[HSE12] VOF (P41212), (001) surface, 4.6 Å film (remark: doubtful: this k-mesh is coarse for a metal): IP = 5.47 eV
[HISS+SOC] Au1 S2 Tl1 (#127), (100) slab, 11.1 Å thick film: IP = 5.93 eV